Computed values

r²SCAN+rVV10 run on Bi2Sn2Te5 [P-3m1] finished: V/N = 33.9 Å³ per atom